Calculated properties

interfacial diffusion of H along the Ti-terminated Al(111)–TiN(111) coincidence boundary, coincidence-site match of 13:12 surface cells, θ = 16.1°, TiN strain -1.7%, -1.7%
functional: r²SCAN
remark: this method missed its lab check; an idealized interface
diffusion activation energy along [1̄01], including any defect formation: 0.47 eV
diffusion activation energy along [12̄1], including any defect formation: 0.47 eV
activation energy in the easiest direction minus the bulk value: 0.25 eV
E_a,gb(min) − E_a,bulk + ΔE_seg: -0.48 eV

Ru diffusing along the Σ11 (113)[11̄0] STGB of fcc Cu
functional: r²SCAN
remark: this method missed its lab check
diffusion activation energy along [11̄0], including any defect formation: 1.59 eV
diffusion activation energy along [332̄], including any defect formation: 2.05 eV
activation energy in the easiest direction minus the bulk value: -0.81 eV
E_a,gb(min) − E_a,bulk + ΔE_seg: -0.81 eV

B diffusion along the coincidence interface of Mo(110) with Si-terminated 3C-SiC(111), coincidence-site match of 6:5 surface cells, θ = 19.5°, SiC strain 2.3%, 0.2%
functional: RPBE
remark: the same calculation in r2SCAN missed its lab check; an idealized interface; some host atoms leave their sites in the lowest form
diffusion activation energy along [1̄11], including any defect formation: 0.98 eV
diffusion activation energy along [11̄2], including any defect formation: 1.74 eV
activation energy in the easiest direction minus the bulk value: -0.22 eV
E_a,gb(min) − E_a,bulk + ΔE_seg: -2.11 eV

Nb diffusion along the Σ7 (21-30)[0001] symmetric tilt grain boundary in hcp Ru
functional: GGA-PBEsol
remark: the same calculation in r2SCAN missed its lab check; may depend on the cell's width
diffusion activation energy along [0001], including any defect formation: 3.55 eV
activation energy in the easiest direction minus the bulk value: -1.79 eV
E_a,gb(min) − E_a,bulk + ΔE_seg: -3.02 eV